compound, case, theory, remark, charge state stable for all Fermi levels in the Si band gap [e]
a Si dangling bond (backed by three O) with added NH2 near the interface of nitrided SiO2 on Si(001), 5.9 Å into the amorphous SiO2 from interface 1, DFT-r2SCAN, one site in one model; shallow levels aren't counted; a lower structure may be missing, 0.00